Q: What does r2SCAN+rVV10 give for cubic tantalum carbide (100) deposited on orthorhombic platinum digermanide (101)?
A: The ideal work of separation is 1.81 J m-2, the shortest film–substrate distance is 2.22 Å and the work function difference (TaC minus PtGe2) is -0.850 eV.

Q: What does r2SCAN+rVV10 give for orthorhombic lithium triborate (100) deposited on tetragonal copper gallium sulfide (110)?
A: The ideal work of separation is 0.589 J m-2, the shortest film–substrate distance is 1.90 Å and the dipole-induced potential shift at the interface is -1.37 eV.

Q: What does r2SCAN+rVV10 give for cubic LaMg (110) deposited on rhombohedral PtTe (0001)?
A: The ideal work of separation is 1.77 J m-2, the shortest film–substrate distance is 2.81 Å and the work function difference (LaMg minus PtTe) is -1.39 eV.

Q: What does r2SCAN+rVV10 give for rutile-type ruthenium dioxide (110) deposited on cubic hafnium nitride (100)?
A: The ideal work of separation is 4.14 J m-2, the shortest film–substrate distance is 2.05 Å and the work function difference (RuO2 minus HfN) is 3.34 eV.

Q: What does r2SCAN+rVV10 give for hexagonal neodymium (0001) deposited on hexagonal aluminum nitride (0001)A, fit 2 (remark: this method failed a lab check: work of separation)?
A: The ideal work of separation is 3.14 J m-2.

Task: estimate the r2SCAN+rVV10 result for Fm-3m SrO(100) on F-43m BN(100).
Answer: ideal work of separation 3.76 J m-2, shortest film–substrate distance 1.46 Å and dipole-induced potential shift at the interface -4.75 eV

Task: estimate the r2SCAN+rVV10 result for Fm-3m NaCl(110) on Pnma YF3(010).
Answer: ideal work of separation 0.381 J m-2, shortest film–substrate distance 2.21 Å and dipole-induced potential shift at the interface -0.440 eV

Task: estimate the r2SCAN+rVV10 result for orthorhombic SrCaSn (100) deposited on cubic magnesium selenide (100).
Answer: ideal work of separation 0.440 J m-2, shortest film–substrate distance 2.88 Å and dipole-induced potential shift at the interface -0.592 eV

Q: What does r2SCAN+rVV10 give for cubic lithium sulfide (111) deposited on orthorhombic gold(III) oxide (010)?
A: The ideal work of separation is 1.96 J m-2, the shortest film–substrate distance is 1.80 Å and the dipole-induced potential shift at the interface is -2.57 eV.

Q: What does r2SCAN+rVV10 give for hexagonal boron nitride (0001) deposited on cubic ErNiSb (110)?
A: The ideal work of separation is 0.403 J m-2, the shortest film–substrate distance is 3.08 Å and the dipole-induced potential shift at the interface is -0.819 eV.

Task: estimate the r2SCAN+rVV10 result for cubic indium phosphide (111)B deposited on rhombohedral alumina (0001).
Answer: ideal work of separation 1.20 J m-2, shortest film–substrate distance 2.10 Å and dipole-induced potential shift at the interface -0.195 eV

Task: estimate the r2SCAN+rVV10 result for face-centered cubic platinum (111) deposited on cubic zinc telluride (110), fit 2 (remark: this method failed a lab check: work of separation).
Answer: ideal work of separation 1.84 J m-2

Q: What does r2SCAN+rVV10 give for rhombohedral strontium cyanamide (11-20) deposited on β-SiB3 (010)?
A: The ideal work of separation is 1.01 J m-2, the shortest film–substrate distance is 1.83 Å and the dipole-induced potential shift at the interface is -2.19 eV.

Q: What does r2SCAN+rVV10 give for Fm-3m SrF2(111) on F-43m CuI(111)A, fit 2?
A: The ideal work of separation is 0.412 J m-2, the shortest film–substrate distance is 2.16 Å and the dipole-induced potential shift at the interface is -1.35 eV.

Q: What does r2SCAN+rVV10 give for cubic sodium fluoride (100) deposited on cubic spinel zinc thioaluminate (100)?
A: The ideal work of separation is 0.337 J m-2, the shortest film–substrate distance is 1.83 Å and the dipole-induced potential shift at the interface is -2.21 eV.

Task: estimate the r2SCAN+rVV10 result for monoclinic bismuth vanadate (010) deposited on triclinic HZO (001) [baddeleyite (001)].
Answer: ideal work of separation 2.28 J m-2, shortest film–substrate distance 2.19 Å and dipole-induced potential shift at the interface 0.170 eV

Q: What does r2SCAN+rVV10 give for cubic HoTl (100) deposited on cubic zirconium nitride (100)?
A: The ideal work of separation is 2.40 J m-2, the shortest film–substrate distance is 2.49 Å and the work function difference (HoTl minus ZrN) is 1.28 eV.

Task: estimate the r2SCAN+rVV10 result for P-3m1 TiSe2(0001) on Cmcm VB(010).
Answer: ideal work of separation 2.40 J m-2, shortest film–substrate distance 2.39 Å and work function difference (TiSe2 minus VB) 1.51 eV

Q: What does r2SCAN+rVV10 give for body-centered cubic tungsten (110) deposited on cubic barium fluoride (111), fit 2 (remark: this method failed a lab check: work of separation)?
A: The ideal work of separation is 0.757 J m-2.

Q: What does r2SCAN+rVV10 give for a silver (111) coating on hafnium oxide (001) (baddeleyite type) (remark: this method failed a lab check: a work of adhesion's change between two substrates)?
A: The ideal work of separation is 0.800 J m-2, the work of adhesion (capped at twice the metal surface energy) is 0.805 J m-2 and the wetting angle θ is 111 °.

Task: estimate the r2SCAN+rVV10 result for orthorhombic FeAl3Si2 (001) deposited on cubic barium stannate (110), fit 2 (remark: this method failed a lab check: work of separation).
Answer: ideal work of separation 2.95 J m-2

Q: What does r2SCAN+rVV10 give for Pm-3m FeRh(100) on Fm-3m HfN(100)?
A: The ideal work of separation is 3.54 J m-2, the shortest film–substrate distance is 2.21 Å and the work function difference (FeRh minus HfN) is 2.19 eV.

Q: What does r2SCAN+rVV10 give for CuAu-type NbIr (110) deposited on tetragonal SmSF (001) (remark: this method failed a lab check: work of separation)?
A: The ideal work of separation is 2.18 J m-2.

Task: estimate the r2SCAN+rVV10 result for NaCl-type lithium iodide (110) deposited on tetragonal barium titanate (100).
Answer: ideal work of separation 0.693 J m-2, shortest film–substrate distance 2.12 Å and dipole-induced potential shift at the interface 1.36 eV

Task: estimate the r2SCAN+rVV10 result for body-centered cubic sodium (100) deposited on cubic MgSe2 (100) (remark: this method failed a lab check: work of separation).
Answer: ideal work of separation 1.42 J m-2

Task: estimate the r2SCAN+rVV10 result for cubic barium oxide (100) deposited on titanium dioxide (112) [I41/amd].
Answer: ideal work of separation 0.629 J m-2, shortest film–substrate distance 2.79 Å and dipole-induced potential shift at the interface -1.91 eV

Q: What does r2SCAN+rVV10 give for P63/mmc Ta2GaC(0001) on R-3 ZnSnF6(01-12) (remark: this method failed a lab check: work of separation)?
A: The ideal work of separation is 2.26 J m-2.

Task: estimate the r2SCAN+rVV10 result for orthorhombic platinum digermanide (010) deposited on B1 magnesium oxide (100) (remark: this method failed a lab check: work of separation).
Answer: ideal work of separation 0.725 J m-2

Q: What does r2SCAN+rVV10 give for face-centered cubic gold (111) deposited on hexagonal sodium phosphide (10-10) (remark: this method failed a lab check: work of separation)?
A: The ideal work of separation is 0.878 J m-2.

Q: What does r2SCAN+rVV10 give for face-centered cubic aluminum (111) deposited on orthorhombic magnesium germanium nitride (100) (remark: this method failed a lab check: work of separation)?
A: The ideal work of separation is 1.91 J m-2.

Task: estimate the r2SCAN+rVV10 result for hexagonal zinc oxide (10-10) deposited on orthorhombic cadmium diphosphide (010), fit 4.
Answer: ideal work of separation 0.847 J m-2, shortest film–substrate distance 2.25 Å and dipole-induced potential shift at the interface 0.0399 eV

Task: estimate the r2SCAN+rVV10 result for hexagonal rhenium (10-11) deposited on monoclinic Pd5B2 (100), fit 2.
Answer: ideal work of separation 4.65 J m-2, shortest film–substrate distance 2.66 Å and work function difference (Re minus Pd5B2) 0.233 eV